DFT results

Q: What does DFT-r2SCAN give for calcium indate [Cmcm]?
A: The computed least direct gap is 2.42 eV.
Measurements on CaIn2O4 (Pnma) find a band gap of 3.2 eV (powder, approximate, RuO2-loaded photocatalyst).

Q: What does DFT-HSE06 give for Tc$_{2}$LaKO$_{6}$ [Cmmm]?
A: The computed least direct gap is 2.90 eV, the density is 6.34 g/cm³ and the energy above competing phases is -54 meV/atom.

Q: What does DFT-HSE06 give for AlMgAsTe [P3m1]?
A: The computed least direct gap is 1.34 eV.

Task: estimate the DFT-HSE06 result for BiLa$_{3}$O$_{6}$ [Cmc2$_{1}$].
Answer: computed least direct gap 3.09 eV and computed band gap with spin-orbit coupling 2.87 eV